GaBCO, sheet by HSE06 => calculated direct gap E_g,dir 2.759 eV
NbP (No. 109), under biaxial strain of +1% in the (001) plane by PBE => elastic strain energy 3.138 meV/atom, mean in-plane stress σ_∥ (positive = tensile) 3.171 GPa
c-HfO2 by WC => ΔE relative to P21/c 60.55 meV/atom
C15 Co2Ti by LDA (VWN) => DOS within ~0.2 eV of E_F 1.334 states/eV per atom
Fe3Pt4Ni5 (Amm2) by EAM (force field) => bulk modulus B_0 190 GPa
Ga2TeSe (No. 156) by r²SCAN+D3(BJ) => ΔH_f -0.5 eV/atom
NiCoO2 (No. 10), under biaxial strain of +1.2% in the (001) plane by SevenNet-l3i5 (machine-learned potential) (remark: doubtful: it relaxed to a cell whose proportions differ from the given one's by over 8%) => elastic strain energy 2.114 meV/atom, mean in-plane stress σ_∥ (positive = tensile) 2.813 GPa
SnCdLi2Si2 (No. 160) by r2SCAN => calculated band gap E_g 0.0 eV